wurtzite GaN [P63mc], Be on Ga's site next to Sc on Ga's site, charge 0, Cs symmetry, local vibrational mode: the highest of 5 / r²SCAN / harmonic ¹⁴N → ¹⁵N isotope shift for an N atom 1.67 Å from the defect Be atom -4.6 cm^-1
tetragonal SrTiO3 [I4/mcm], Na on Sr's site next to interstitial H, charge 0, C1 but nearly Cs symmetry, local vibrational mode: the only one, mainly a stretch of O-H / r²SCAN (remark: the perfect host has unstable modes in r2SCAN) / H→D isotope shift of the defect's harmonic vibrational frequency -1021.5 cm^-1 / ratio of harmonic wavenumbers before and after replacing the H atom in the defect with deuterium 1.375 / harmonic isotopic shift on replacing ¹⁶O with ¹⁸O at a site 0.96 Å from the defect's H -11.8 cm^-1
cubic zinc(II) selenide, substitutional Li impurity at the Zn site, charge -1, Td symmetry, local vibrational mode: the only one, 3-fold degenerate / r²SCAN / harmonic frequency shift on replacing the defect's ⁷Li with ⁶Li 28.8 cm^-1
orthorhombic hafnia (HfO2) [#29], substitutional C impurity at the O site, charge -2, at a 4-fold site of O, C1 symmetry, local vibrational mode: the only one / r²SCAN (remark: its lab check passed, but had no case like this) / harmonic isotopic shift Δν relative to ¹²C on ¹³C labeling of the defect's C atom -27.5 cm^-1
rutile GeO2 [P42/mnm], Ga on Ge's site next to N on O's site, charge +4, C1 symmetry, local vibrational mode: the highest of 2 found about its light atoms, mainly a stretch of O-N / r²SCAN (remark: its lab check passed, but had no case like this) / isotopic shift in harmonic frequency on replacing the defect's ¹⁴N with ¹⁵N -21.9 cm^-1 / harmonic isotopic shift on replacing ¹⁶O with ¹⁸O at a site 1.26 Å from the defect's N -25.2 cm^-1
rhombohedral LAO, H interstitial defect, charge -1, Ci symmetry, local vibrational mode: the highest of 3 / r²SCAN / H→D isotope shift of the defect's harmonic vibrational frequency -595.4 cm^-1 / ratio of harmonic wavenumbers before and after replacing the H atom in the defect with deuterium 1.409
cubic gallium(III) phosphide, complex of a H interstitial defect and a substitutional N impurity at the P site, charge -1, C2v symmetry, local vibrational mode: the 6th highest of 6 / r²SCAN (remark: the cell may be too small) / isotopic shift in harmonic frequency on replacing the defect's ¹⁴N with ¹⁵N -10.2 cm^-1
wurtzite zinc(II) oxide, complex of a substitutional Si impurity at the Zn site and a substitutional Mg impurity at the Zn site, charge +2, Cs symmetry, local vibrational mode: the 5th highest of 9 found about its light atoms / r²SCAN (remark: its lab check passed, but had no case like this; further local modes may be missing; may lie within the host's longitudinal optical band) / change in harmonic vibrational wavenumber when magnesium-26 replaces magnesium-24 in the defect center -5.8 cm^-1
θ-aluminum oxide [#12], complex of a H interstitial defect and a substitutional N impurity at the O site, charge 0, at a 3-fold site of O, Cs symmetry, local vibrational mode: the highest of 2, mainly a stretch of N-H / r²SCAN / H→D isotope shift of the defect's harmonic vibrational frequency -963.1 cm^-1 / ratio of harmonic wavenumbers before and after replacing the H atom in the defect with deuterium 1.372 / isotopic shift in harmonic frequency on replacing the defect's ¹⁴N with ¹⁵N -7.1 cm^-1
4H-silicon carbide [#186], complex of a substitutional P impurity at the C site and a substitutional Mg impurity at the Si site, 4H polytype, charge 0, Cs but nearly C3v symmetry, local vibrational mode: the 2nd highest of 4, in a phonon gap / r²SCAN (remark: its lab check passed, but had no case like this) / change in harmonic vibrational wavenumber when magnesium-26 replaces magnesium-24 in the defect center -3.4 cm^-1
2H-molybdenum disulphide, complex of a substitutional Ta impurity at the Mo site and a substitutional N impurity at the S site, 2H polytype, at the measured lattice, charge -1, Cs symmetry, local vibrational mode: the 3rd highest of 3 / r²SCAN / isotopic shift in harmonic frequency on replacing the defect's ¹⁴N with ¹⁵N -16.6 cm^-1
2H-tungsten diselenide [#194], complex of a substitutional N impurity at the Se site and a substitutional N impurity at the Se site, 2H polytype, at the measured lattice, charge 0, Cs symmetry, local vibrational mode: the 5th highest of 8 / r²SCAN / Δω_harm (¹⁴N → ¹⁵N at both defect N sites) -17.8 cm^-1
beta-Ga2O3 [C2/m], interstitial O next to interstitial O, charge 0, at a 3-fold site of O, C1 but nearly Cs symmetry, local vibrational mode: the highest of 2, mainly a stretch of O-O / r²SCAN (remark: its lab check passed, but had no case like this) / ¹⁶O → ¹⁸O isotope shift of the harmonic frequency (both defect O atoms substituted) -23.7 cm^-1 / isotopic shift in harmonic frequency on substituting ¹⁸O for ¹⁶O at a site 1.47 Å from the defect's O -30.3 cm^-1
zinc-blende SiGe [F-43m], C on Si's site next to a vacancy of Si, an ordered alloy, charge -1, Cs symmetry, local vibrational mode: the 3rd highest of 3 / r²SCAN (remark: the ground state's spin is unsure; a nearby empty level may soften the modes too much; the cell may be too small) / harmonic isotopic shift Δν relative to ¹²C on ¹³C labeling of the defect's C atom -18.0 cm^-1
diamond-cubic germanium, complex of substitutional S and substitutional B, at the measured lattice, charge +1, C3v symmetry, local vibrational mode: the highest of 2, 2-fold degenerate / r²SCAN / isotopic shift Δν in the harmonic approximation (¹⁰B relative to ¹¹B at the B atom of the defect) 27.5 cm^-1